First-principles data

O vacancy with added NH near the interface of SiO2 on the polar faces of 4H-SiC, d = 0.7 Å into a-SiO₂ from interface 2, 4H-SiC(0001̄) C face / a-SiO₂ | HISS (remark: one site in one model; a metastable level in HSE06; its rebonding leaves an atom further out short of a bond; the same calculation in HSE06 missed its lab check) | (-1/-2) charge transition level above the VBM of 4H-SiC 3.40 eV